Calculated properties

Pd$_{4}$Zn$_{3}$In$_{2}$ [#12] by r2SCAN -> bulk modulus 134 GPa
CaMg$_{5}$Sn$_{6}$ [#71] by r2SCAN -> bulk modulus 49 GPa
ordered Hf$_{0.5}$Zr$_{0.5}$O$_{2}$ [#65] by r2SCAN -> bulk modulus 220 GPa
Sc$_{4}$NiCu$_{2}$Ag [#166] by r2SCAN -> bulk modulus 99 GPa